{"compound": "antiparallel bilayer of GaSe-type AlS on H-MoTe2 in AbA CbbC stacking", "system": "anion positions in capital letters, lowest plane first, strained to remove the lattice mismatch", "method": "LDA", "remark": "not checked against measurements", "energy relative to AbA BaaB stacking [meV per unit cell]": 21.25, "perpendicular distance between facing atomic planes of neighbouring layers [Å]": 3.331, "electrostatic potential of the top vacuum region relative to the bottom one [mV]": 78.2, "interlayer shear mode of rigid layers [cm-1]": 13.9, "layer-breathing mode (LBM) frequency for rigid layers [cm-1]": 29.0}